Calculated properties

According to r²SCAN, LaY2Mg [Immm] has a nearest-neighbour Y–Mg distance of 3.25 angstrom and a nearest-neighbour La–Mg distance of 3.46 angstrom.
At the r2SCAN+rVV10 level, Cu6Br5Cl [P3m1] shows a m*_DOS (electrons) of 0.30 m₀, an effective density of states for electrons at T = 300 K of 4.1e+18 cm⁻³, a spacing of the two lowest CBs of 0.60 eV, an effective mass of holes of 4.3 m₀, a density of states effective mass of holes of 10 m₀ and an effective density of states in the valence band at 300 K of 8.1e+20 cm⁻³.